Compound; Symmetry; Theory; Remark; γ_surf [J m⁻²]
(107)-oriented VW4 surface; I4/mmm; r²SCAN; -; 3.7
(10-13)-oriented Sc4ZrNb3Al6 surface; P6mm; r²SCAN; -; 1.9
(01-15)-oriented CdZnTe2 surface; R3m; r2SCAN+rVV10; may be polar; 0.5
(100)-oriented ScW2Mo surface; F-43m; r²SCAN; -; 2.6
(111)-oriented IrPt6Ge surface; Fm-3m; r²SCAN; -; 1.6
(101)-oriented Sr4SnTeSe surface; I2_12_12_1; r2SCAN+rVV10; may be polar; 0.7
(10-11)-oriented PdSnTe surface; R3; r²SCAN; -; 0.6
(130)-oriented BaLu2O4 surface; Cmcm; r²SCAN; -; 0.8
(121)-oriented ScMnCo surface; Imma; r²SCAN; -; 1.8
(110)-oriented Heusler Ru2TiSi surface; -; r²SCAN; -; 2.7
(101)-oriented Re5Ge3 surface; I4/mcm; r²SCAN; -; 1.0
(132)-oriented Rb7Ce3GdMnS12 surface; C2; r2SCAN+rVV10; -; 0.4